Calculated properties

| Formula | Symmetry | Functional | Result |
|---|---|---|---|
| Cu2Ni4Sn3Sb3 | R32, no. 155 | PBEsol | bulk modulus K 118 GPa |
| Ba2CdSbO6 | Fm-3m, no. 225 | vdW-DF2 | volume 16 Å³ per atom |